Computed values

LDA run on Yb-doped wurtzite AlN with Yb on 33.3% of cation sites, stress-free, one quasi-random Al32Yb16N48 cell (remark: the same calculation in r2SCAN+rVV10 missed its lab check) finished: electromechanical coupling kt² = 18.4 %
HSE06 run on Lu-doped wurtzite Ga0.75Sc0.25N with Lu on 8.33% of cation sites, stress-free, one quasi-random Ga32Sc12Lu4N48 cell (remark: not checked against measurements) finished: electromechanical coupling kt² = 11.1 %